First-principles data

| compound | symmetry | method | result |
|---|---|---|---|
| ordered K0.875Li0.125Si | #205 | DFT (r2SCAN) | dE_g/dP 93.7 meV/GPa; calculated band-gap deformation potential dE_g/d ln V -1.81 eV; calculated dE_g^dir/d ln V -1.92 eV; bulk modulus B 19.3 GPa |
| V3AsTe3 | P63/m | DFT (r2SCAN) | dE_g/dP 33.4 meV/GPa; calculated band-gap deformation potential dE_g/d ln V -1.42 eV; calculated dE_g^dir/d ln V -1.84 eV; d ln M/d ln V 0.90; bulk modulus B 42.6 GPa |
| scandium vanadium oxide Sc2V2O7 | #227 | r2SCAN+U | dE_g/dP -3.2 meV/GPa; calculated band-gap deformation potential dE_g/d ln V 0.71 eV; calculated dE_g^dir/d ln V -1.25 eV; d ln M/d ln V 0.42; bulk modulus B 223 GPa |
| Ba2AlSiP | P21/m | r2SCAN+rVV10 | dE_g/dP 2.7 meV/GPa; calculated band-gap deformation potential dE_g/d ln V -0.09 eV; calculated dE_g^dir/d ln V 1.89 eV; bulk modulus B 32.2 GPa |
| yttrium palladium oxide Y2Pd2O5 | #84 | DFT (r2SCAN) | dE_g/dP 10.4 meV/GPa; calculated band-gap deformation potential dE_g/d ln V -1.62 eV; calculated dE_g^dir/d ln V -1.79 eV; bulk modulus B 156 GPa |
| yttrium iridium fluoride YIrF6 | #148 | DFT (r2SCAN) | dE_g/dP 8.2 meV/GPa; calculated band-gap deformation potential dE_g/d ln V -0.10 eV; calculated dE_g^dir/d ln V -0.72 eV; bulk modulus B 12.3 GPa |
| indium thorium bromide In2ThBr6 | #15 | r2SCAN+rVV10 | dE_g/dP -67.0 meV/GPa; calculated band-gap deformation potential dE_g/d ln V 1.40 eV; bulk modulus B 20.9 GPa |
| Ba3Al2N4 | C2/c | DFT (r2SCAN) | dE_g/dP 18.5 meV/GPa; calculated band-gap deformation potential dE_g/d ln V -1.44 eV; calculated dE_g^dir/d ln V -2.13 eV; bulk modulus B 78.1 GPa |
| AgMnPdO4 | Imma | r2SCAN+U | dE_g/dP -5.5 meV/GPa; calculated band-gap deformation potential dE_g/d ln V 0.81 eV; calculated dE_g^dir/d ln V 0.41 eV; d ln M/d ln V 0.33; bulk modulus B 148 GPa |
| C9H15N5O3 | #2 | r2SCAN+rVV10 | dE_g/dP -27.9 meV/GPa; calculated band-gap deformation potential dE_g/d ln V 0.45 eV; calculated dE_g^dir/d ln V 0.47 eV; bulk modulus B 16.3 GPa |
| Cu1 O14 S2 Te2 Yb2 | #2 | DFT (r2SCAN) | dE_g/dP -39.5 meV/GPa; calculated band-gap deformation potential dE_g/d ln V 1.72 eV; calculated dE_g^dir/d ln V 1.72 eV; d ln M/d ln V 0.02; bulk modulus B 43.5 GPa |
| strontium lanthanum scandium oxide SrLaScO4 | #36 | DFT (r2SCAN) | dE_g/dP 1.0 meV/GPa; calculated band-gap deformation potential dE_g/d ln V -0.13 eV; calculated dE_g^dir/d ln V -0.13 eV; bulk modulus B 128 GPa |
| CsSrF3 | Pm-3m | DFT (r2SCAN) | dE_g/dP 90.2 meV/GPa; calculated band-gap deformation potential dE_g/d ln V -4.06 eV; calculated dE_g^dir/d ln V -4.06 eV; bulk modulus B 45.0 GPa |
| C6H7NS | #7 | r2SCAN+rVV10 | dE_g/dP -213 meV/GPa; calculated band-gap deformation potential dE_g/d ln V 2.03 eV; calculated dE_g^dir/d ln V 1.63 eV; bulk modulus B 9.5 GPa |
| Rb-Bi compound RbBi | #14 | r2SCAN+rVV10 | dE_g/dP 52.7 meV/GPa; calculated band-gap deformation potential dE_g/d ln V -0.63 eV; calculated dE_g^dir/d ln V -1.40 eV; bulk modulus B 11.9 GPa |
| strontium indium phosphide SrIn2P2 | #194 | r2SCAN+rVV10 | dE_g/dP 98.3 meV/GPa; calculated band-gap deformation potential dE_g/d ln V -5.81 eV; calculated dE_g^dir/d ln V -5.81 eV; bulk modulus B 59.1 GPa |